## orthorhombic La2TeO6 [P212121]
DFT-r2SCAN results
single-crystal elastic constant C11: 193 GPa
single-crystal elastic constant C12: 88.7 GPa
single-crystal elastic constant C13: 96.4 GPa
single-crystal elastic constant C22: 172 GPa
single-crystal elastic constant C23: 74.8 GPa
single-crystal elastic constant C33: 167 GPa